{"formula": "Pt_2/m-HfO2(-111) with 2.3 terminal OH/nm² and 2.3 bridging OH/nm²", "case": "prior to any reaction with the substrate", "xc": "HSE06+D3(BJ)//r2SCAN+rVV10", "remark": "the same calculation in r2SCAN+rVV10 missed its lab check; rests on an intact structure that is metastable against reacting with the surface", "E(heaped or upright) − E(flat-lying) [eV]": 0.72}
{"formula": "a-SiO2 with OH coverage of 4.1 nm⁻²", "case": "C atom (in C6H16N2Zr; bonded to 2 H, N and C; one of 2 alike) of the adsorbed product of the step O-H* + O-Zr(NEtMe)3* → (O)2Zr(NEtMe)2* + HNEtMe (earlier: Zr(NEtMe)4 binds at O-H and loses NEtMe as HNEtMe), surface coverage 0.69 nm⁻²", "xc": "HSE06 ΔSCF on r2SCAN+rVV10 geometries", "remark": "its lab check passed, but had no case like this; one small patch, and a learned potential made the glass; the surface is metastable, as it has a lower form; the product may have lower forms", "C 1s binding energy (referenced to the vacuum level of the adsorbate-free surface, calibrated to one measured line) [eV]": 291.03}